Calculated properties

Calculations on AgLiMnAsTe4 [#82] with optB86b-vdW yield a density of states within about 0.4 eV of the Fermi level of 0.299 states/eV per atom, a spin polarisation near the Fermi level of 46.61 % and a largest spin moment on one atom of 3.736 μB. With DFT-r2SCAN, we obtain for Zn4Cu3Ag intermetallic [#166] a density of states within about 0.4 eV of the Fermi level of 0.258 states/eV per atom and an energy of mixing from ZnAg and ZnCu in the Fd-3m structure of 29.26 meV/atom. With PBEsol+SOC, we obtain for a neutral tantalum vacancy defect (Va_Ta) in TaVFe4 intermetallic [#216] (24-atom cell) (remark: doubtful) a density of states within about 0.4 eV of the Fermi level of 1.185 states/eV per atom and a largest orbital moment on one atom, in size of 0.073 μB. With DFT-HSE06, we obtain for aluminum substituting for tantalum (AlTa) in D022 TaPd3 [#139] (1 in 9) a density of states within about 0.4 eV of the Fermi level of 0.287 states/eV per atom. Calculations on molybdenum substituting for zirconium (MoZr) (8-fold site) in Zr5Ge4 (zirconium germanide) [#193] (1 in 20) with r2SCAN-L yield a density of states within about 0.4 eV of the Fermi level of 0.434 states/eV per atom. Calculations on CuGePSe [#160] with DFT-r2SCAN yield a density of states within about 0.4 eV of the Fermi level of 0.171 states/eV per atom. Calculations on a neutral tantalum vacancy defect (VTa) (site 2 of 2) in HfTaNbN3 (hafnium tantalum niobium nitride) [#156] (48-atom cell) with DFT-HSE06 yield a density of states within about 0.4 eV of the Fermi level of 0.211 states/eV per atom. With DFT-r2SCAN, we obtain for Si substituting for P in Ga4NPAs2 [Pmm2] (1 in 4) a density of states within about 0.4 eV of the Fermi level of 0.149 states/eV per atom. With DFT-HSE06, we obtain for MnN [Fm-3m] (remark: not the ground state) a density of states within about 0.4 eV of the Fermi level of 0.281 states/eV per atom, a spin polarisation near the Fermi level of 48.11 % and a largest spin moment on one atom of 3.463 μB. In experiments on MnN (θ, tetragonally distorted rocksalt, I4/mmm), the ordered moment is 3.3 μB (for Mn, 298 K, neutron powder diffraction). With DFT-r2SCAN, we obtain for nickel substituting for aluminum (NiAl) in 211 MAX phase Ta2AlC (1 in 8) a density of states within about 0.4 eV of the Fermi level of 0.367 states/eV per atom. With HSE12s, we obtain for Cu3AsS4 [#121] a density of states within about 0.4 eV of the Fermi level of 0.001 states/eV per atom. With DFT-HSE06, we obtain for Ga substituting for Sb in SrRu4Sb12 [Im-3] (1 in 24) a density of states within about 0.4 eV of the Fermi level of 0.266 states/eV per atom. With DFT-r2SCAN, we obtain for copper substituting for iron (CuFe) in Zr4FeNi intermetallic [#97] (1 in 4) a density of states within about 0.4 eV of the Fermi level of 1.113 states/eV per atom. Calculations on gold substituting for palladium (AuPd) (14-fold site) in Mg2Pd5P2 (magnesium palladium phosphide) [#123] (1 in 20) with DFT-r2SCAN yield a density of states within about 0.4 eV of the Fermi level of 0.216 states/eV per atom. With DFT-HSE06, we obtain for a neutral sulfur vacancy defect (VS) (site 6 of 8) in a sheet of SnTiNb2S8 (tin titanium niobium sulfide) (36-atom cell) a density of states within about 0.4 eV of the Fermi level of 0.166 states/eV per atom. Calculations on indium substituting for zirconium (InZr) (12-fold site) in Zr5Te4 (zirconium telluride) [#87] (1 in 15) with DFT-r2SCAN yield a density of states within about 0.4 eV of the Fermi level of 0.543 states/eV per atom. With MN15-L, we obtain for Cu4Al3 [R-3] a density of states within about 0.4 eV of the Fermi level of 0.168 states/eV per atom. Calculations on Ta5Al3 intermetallic [#69] with DFT-PBEsol yield a density of states within about 0.4 eV of the Fermi level of 0.516 states/eV per atom. Calculations on gallium substituting for zinc (GaZn) in Ca3Cu2Zn2Sb4 (calcium copper zinc antimonide) [#164] (1 in 6) with DFT-PBEsol yield a density of states within about 0.4 eV of the Fermi level of 0.193 states/eV per atom. With DFT-HSE06, we obtain for magnesium substituting for zinc (MgZn) in Sc4AgZn2In intermetallic [#166] (1 in 8) a density of states within about 0.4 eV of the Fermi level of 0.544 states/eV per atom. With DFT-PBEsol, we obtain for iridium substituting for silicon (IrSi) in Mn5Si3-type Y5Si3 (1 in 12) a density of states within about 0.4 eV of the Fermi level of 0.719 states/eV per atom. With r2SCAN+rVV10, we obtain for a neutral aluminum vacancy defect (VAl) in Sc2Cu3Al intermetallic [#194] (36-atom cell) (remark: doubtful: the average over energy may be far from the value at the Fermi level itself, and can even change the other way) a density of states within about 0.4 eV of the Fermi level of 0.694 states/eV per atom. With vdW-DF-cx, we obtain for a neutral Al vacancy in Hf3CrAl3Ge2 [P31m] (27-atom cell) a density of states within about 0.4 eV of the Fermi level of 0.588 states/eV per atom, a spin polarisation near the Fermi level of -14.22 %, a net spin moment of the cell of 1.555 μB and a largest spin moment on one atom of 0.896 μB. With SOGGA, we obtain for manganese substituting for magnesium (MnMg) in MgSc3S (magnesium scandium sulfide) [#221] (1 in 8) (remark: doubtful) a density of states within about 0.4 eV of the Fermi level of 0.863 states/eV per atom.